CO$_2$ on Ir(211) with 7.3 preadsorbed CO per nm² (periodic surface cell of 1.09 square nanometres) was studied in rev-vdW-DF2 (remark: the layer rearranges into a lower form than its reference), where its net adsorbate charge (Bader partitioning of the electron density) equals -0.64 e, its adsorbate-induced work function change equals 0.07 eV and its harmonic ν$_{max}$ of the adsorbate equals 1434 cm^-1.